Q: What does r2SCAN give for a (010)-oriented monoclinic Sr2Ir2Si surface (No. 15) (film thickness 9.2 Å)?
A: The surface energy is 1.2 J/m^2.

Q: What does r2SCAN give for the (010) surface of Si5CGe4 (Cm) (7.5 Å film) (remark: doubtful: it includes the strain energy of another functional's geometry)?
A: The surface energy is 1.3 J/m^2.

Q: What does HSE12s give for a (101)-oriented tetragonal VW4Si3 surface (No. 140) (film thickness 10.7 Å) (remark: doubtful: it includes the strain energy of another functional's geometry)?
A: The surface energy is 2.7 J/m^2.

Q: What does rev-vdW-DF2 give for a (11-20)-oriented rhombohedral BaRh2Zn surface (No. 160) (film thickness 4.4 Å) (remark: doubtful: it includes the strain energy of another functional's geometry)?
A: The surface energy is 1.3 J/m^2.